{"formula": "wurtzite-structure ZnS with 4.17% of its cation sites occupied by Mg", "case": "stress-free, one quasi-random Zn46Mg2S48 cell, uniform polarization reversal through the layered hexagonal structure", "xc": "r2SCAN+rVV10", "remark": "this method missed its lab check; real films switch at far lower fields", "homogeneous-switching coercive field from the path's steepest slope, forward [MV/cm]": 33.7, "intrinsic coercive field from max. dE/dP along the path, backward switching [MV/cm]": 33.7}
{"formula": "rhombohedral AlLaO3", "sg": "R-3c", "case": "substitutional Hf impurity at the Al site neighboring a substitutional Ca impurity at the La site (HfAl–CaLa), in its lowest form at each charge", "xc": "HSEsol", "remark": "rough, as the host's stress is far from linear; the supercell may bias an open shell's anisotropy; not checked against measurements", "change in formation energy per unit tensile biaxial strain in the (001) plane for charge state +1 with the Fermi level at the valence band maximum [meV/%]": -317, "rate of change of the formation energy with uniaxial-stress tensile strain along [100], q = +1, Fermi energy at the valence band edge, lowest value over orientations [meV/%]": -92, "formation energy change per unit tensile strain under [100] uniaxial stress, highest value over orientations, q = +1, EF at the valence band maximum [meV/%]": -37}
{"formula": "interstitial-type H defect near the boundary of non-crystalline Y2O3 on non-crystalline SiO2", "case": "5.6 Å into the amorphous Y2O3 from interface 2, bonded to 1 O + 1 Y at charge +1, bonded to 4 Y at charge -2, Fermi level at the VBM of amorphous Y2O3, against H2 molecules", "xc": "HISS", "remark": "one site in one model; not checked against measurements", "E_form(q = +1) [eV]": -3.33}
{"formula": "oxygen vacancy close to the interface between amorphous SiO2 and (-201) β-Ga2O3", "case": "1.3 Å into the amorphous SiO2 from interface 2, at a site bonded to 2 Si", "xc": "HSE", "remark": "one site in one model", "spin-only total magnetic moment of the supercell, charge state 0 [μ_B]": 0.00, "shortest distance between Si atoms on opposite sides of the vacancy, charge state 0 [Å]": 4.60}
{"formula": "O2Si", "sg": "P3121", "case": "mode I cleavage on (10-10), α-quartz structure, cut between atomic planes 0.61 Å apart, with Si outermost on one side and O on the other", "xc": "r²SCAN", "bonds cut per unit area of the cleavage plane [per nm²]": 7.5, "P-wave modulus perpendicular to the plane [GPa]": 85}
{"formula": "fluorinated α-Al2O3(0001) with 10.2 F/nm²", "case": "reaction Al* + 3 F* + 2 PEt3(g) → Al vacancy + AlF3(PEt3)2(g) at a top Al atom (originally bonded to 3 F and 3 O), in a rebuilt form of the surface, 1.37 nm² cell", "xc": "HSE06-D3(BJ)//r2SCAN+rVV10", "remark": "not checked against measurements; the surface has many rebuilt forms, and lower ones may exist", "energy change of the overall reaction per etched atom [eV]": 2.14}
{"formula": "ordered In0.5Al0.5P", "sg": "P-4m2", "case": "substitutional Ca impurity at the In site (CaIn)", "xc": "HSE", "remark": "not checked against measurements", "zero-phonon line energy E_ZPL for capture of an electron by the defect with charge 0 [eV]": 2.03, "dFC (electron capture, initial charge state 0) [eV]": 0.32, "⟨ħω⟩ (e⁻ capture, initial q = 0) [meV]": 31, "S (Huang–Rhys, lower bound) for e⁻ capture at q = 0": 10.3, "classical barrier height Eb for radiationless electron capture at defect charge 0 [eV]": 2.32, "peak emission energy Eem for electron capture at charge 0 (if radiative) [eV]": 1.72}
{"formula": "pristine Ir(111)", "case": "ordered monolayer of the sulfonic acid C4H10O3S (R-SO3H → RSO3* + ½ H2, R = butyl), 3.93 molecules per nm², 1 per cell", "xc": "BEEF-vdW on rev-vdW-DF2 geometries", "remark": "this kind of calculation missed its lab check; such changes were mostly too negative", "work function change upon coating [eV]": -0.35}
{"formula": "gaseous W(O)Et4", "case": "name: tetraethyloxotungsten", "xc": "binary-encounter-Bethe (BEB) theory on G0W0 levels//ωB97X-D3(BJ)", "remark": "not checked against measurements", "maximum total electron ionization cross section σ_max [Å²]": 32.6, "electron energy E_max at peak ionization cross section [eV]": 72}
{"formula": "Ru(Me-amd)2(CO)2 adsorbed on Ru(10-15) precovered with 1.8 Me-amd per nm²", "case": "1.69 nm² cell, Me-amd: N,N'-dimethylacetamidinate", "xc": "RPBE//rev-vdW-DF2", "remark": "the same calculation in rev-vdW-DF2 missed its lab check on clean surfaces; an adsorbed state may be short-lived; it binds differently on the clean surface", "change in E_ads with respect to the pristine surface (positive = less strongly bound) [eV]": 2.87}
{"formula": "pristine Mo(110)", "case": "C atom (bonded to 3 H and Al, and to Mo of the surface) of intact adsorbed AlMe2(OiPr), coverage 0.89 per nm²", "xc": "RPBE ΔSCF on r2SCAN+rVV10 geometries", "remark": "not checked against measurements; at best metastable, as a reacted form is lower", "core-level C 1s binding-energy shift (relative to C bonded to 3 H and Al in gaseous AlMe2(OiPr), 1.95 Å from its heavy neighbour, after adding the adsorbate-free surface's work function) [eV]": -1.60}
{"formula": "4H-SiC (P63mc) doped with 7.6×10²⁰ cm⁻³ Mn (1.56% of the Si sublattice)", "case": "periodic array of neutral dopants, site beside 4 C (quasi-cubic), at the undoped r2SCAN lattice, site symmetry 3m, no spin-orbit coupling", "xc": "LAK on r2SCAN geometries", "remark": "not checked against measurements; another form is close in energy, and other methods may prefer it; one dopant per cell can't show mixed charge states", "host-band free-carrier count per dopant": 0.00}
{"formula": "NiSi2", "sg": "Fm-3m", "case": "Ir diffusing by the vacancy mechanism, starting from Ir on Si's site and a vacancy of Si, whose lowest pair has Ir moved to Ni's site", "xc": "PBEsol on r2SCAN geometries", "remark": "not checked against measurements; an upper bound; activation energies built on it missed their lab check", "3D migration barrier [eV]": 1.40, "highest saddle-point energy for solute jumps, relative to the most stable solute–vacancy pair [eV]": 0.65}
{"formula": "adsorbed Zr monomer on the clean (001) surface of beta-Mo2N", "xc": "rev-vdW-DF2", "remark": "the same calculation in r2SCAN+rVV10 missed its lab check on barriers", "lowest hopping diffusion barrier [eV]": 0.637}
{"formula": "perovskite BaZrO3 with 1 Al for Zr and 1 Nb for Zr in 8 formula units", "case": "lowest arrangement found, stress-free, space group Pm-3m", "xc": "GGA-PBEsol", "remark": "not checked against measurements; its symmetry isn't settled", "softest optical mode frequency at Γ (40 atoms per cell, LO-TO splitting not included) [cm⁻¹]": 21, "highest Γ-point optical phonon frequency (40-atom cell, without LO-TO splitting) [cm⁻¹]": 818}
{"formula": "clean GaN(10-10)", "case": "O atom (in O4Ru; bonded to Ru, and to 2 Ga of the surface) of reacted RuO4 (split into O3Ru (on Ga and N) and O (on Ga)), coverage 1.01 per nm²", "xc": "HSE06 ΔSCF on r2SCAN+rVV10 geometries", "remark": "its lab check passed, but had no case like this; other products may be lower; less sure, as electrons probably drifted into a level that the hole pulls down", "EB(O 1s) (adsorbate-free surface E_vac = 0, calibrated to one experimental line) [eV]": 534.58}
{"formula": "NNb", "sg": "P-6m2", "case": "Hf diffusing by the vacancy mechanism, on Nb's site, paired with a vacancy of Nb, rich limits set by the pure elements or spontaneous vacancies, ignoring other compounds", "xc": "PBEsol on r2SCAN geometries", "remark": "the same calculation in r2SCAN missed its lab check; diffusion in real samples may be far faster", "activation energy of diffusion with equilibrium vacancies, Nb-rich [eV]": 6.52, "activation energy of diffusion with equilibrium vacancies, N-rich [eV]": 3.86}
{"formula": "Co", "sg": "P63/mmc", "case": "decohesion at a (0001) layer of interstitial oxygen atoms, 4.78 O per nm² or 1 per 4 primitive cells of the plane, neutral cell, cut between atomic planes 1.98 Å apart", "xc": "GGA-PBEsol", "remark": "not checked against measurements", "change in unrelaxed cleavage energy per O atom with respect to the pristine crystal [eV]": -2.43, "ideal cleavage strength (rigid separation) [GPa]": 26.7, "peak traction change Δσ_max/σ_max,0 relative to the pure crystal [%]": -26.5}
{"formula": "the first transition state in the aqueous cleavage of the Si-C bond of Si(OSiH3)2(OH)-CH3 (a cluster model of a low-k organosilicate) by OH⁻ with N(CH3)4⁺", "case": "3 further explicit waters, etchant at 1 mol/L, its parts already together, associative path; at this point: Si-O forms", "xc": "ωB97M-V/SMD//B3LYP-D4", "WBI of the Si–C bond to the leaving group": 0.80, "IAO partial charge of the central Si [e]": 1.79, "IAO charge on the leaving C [e]": -0.91, "Wiberg index of the developing Si···O bond": 0.17}
{"formula": "SiCl(CH3)3 + HBr → SiBrCl(CH3)2 + CH4 (gas-phase protonolysis)", "xc": "transition-state theory with Eckart tunneling on PW6B95-D3(BJ)//ωB97X-D3(BJ)", "remark": "the same calculation in ωB97M-V missed its lab check on rates", "log10 of the high-pressure-limit rate constant (cm³ molecule⁻¹ s⁻¹) at 100 °C": -33.0, "log10 of the high-pressure-limit rate constant (cm³ molecule⁻¹ s⁻¹) at 200 °C": -28.8, "log10 of the high-pressure-limit rate constant (cm³ molecule⁻¹ s⁻¹) at 300 °C": -26.1, "log10 of the high-pressure-limit rate constant (cm³ molecule⁻¹ s⁻¹) at 400 °C": -24.2}
{"formula": "hydroxylated β-Ga2O3(010), with 5.8 terminal OH and 5.8 bridging OH per nm²", "case": "F atom (in F6Mo; bonded to Mo; one of 4 alike) of reacted MoF6 (split into F5MoO (with O from the slab, on Ga) and F (on Ga)), coverage 0.73 per nm²", "xc": "HSE06 ΔSCF on r2SCAN+rVV10 geometries", "remark": "not checked against measurements; other products may be lower", "chemical shift ΔEb of the fluorine 1s binding energy relative to fluorine bonded to molybdenum in MoF6 vapour [eV]": -3.44}
{"formula": "(11-20) surface of 4H-SiC with H adsorbed on the remaining sites", "case": "reaction SiH2(g) + CH3* → CH2(SiH3)* (insertion in a surface bond) at a surface Si atom, a neighbouring C bears H, 1.07 nm² cell", "xc": "HSE06-D3(BJ)//r2SCAN+rVV10 with a CCSD(T) cluster correction", "remark": "not checked against measurements", "barrier height ΔE‡ referenced to the adsorbed reactant state [eV]": 0.89, "TS energy relative to isolated reactants [eV]": 0.51, "reverse activation energy [eV]": 3.14}
{"formula": "the reactant complex of the gas-phase reaction MoO2(acac)2 + SiH(NH2)3 → MoH(O)(OSi(NH2)3)(acac)2", "case": "singlet; second reactant: a molecular model of a hydride on nitride; surface modeled: silicon nitride; acac: acetylacetonate", "xc": "ωB97X-D3(BJ)", "d(Si–H) for the bond broken by the reaction [Å]": 1.49, "Mayer bond order (MBO) of the Si–H bond cleaved during the reaction": 0.94, "d(Mo–H) for the bond formed by the reaction [Å]": 4.07, "MBO of the Mo–H bond that forms in the reaction": 0.00, "d(Si–O) for the bond formed by the reaction [Å]": 3.59, "MBO of the Si–O bond that forms in the reaction": 0.00}
{"formula": "TS2 of Si–Ge bond oxidation by HO2⁻(aq), SiH2(GeH3)–GeH3 model cluster of SiGe", "case": "no further explicit waters, etchant at 1 mol/L, multistep oxidation; at this point: Ge-O forms, Si-Ge breaks and O-O breaks", "xc": "ωB97M-V/SMD//B3LYP-D4", "WBI of the Si–Ge bond to the leaving group": 0.57, "IAO partial charge of the central Si [e]": 0.68, "IAO charge on the leaving Ge [e]": 0.06}